InGaZnO₄ (amorphous, quench rate = 270 K/ps), In atom (bonded to 6 O; 3.32 Å from the defect) at an O vacancy (charge +2; the missing O was bonded to 1 In and 2 Zn; nearest metals Zn at 1.9 Å, Zn at 2.3 Å, In at 2.4 Å, Zn at 3.3 Å and In at 3.3 Å)
functional: r²SCAN
remark: such values missed their lab check, which had only other elements; a learned potential made the glass
C_Q(¹¹⁵In): 163 MHz
quadrupolar asymmetry parameter η_Q: 0.76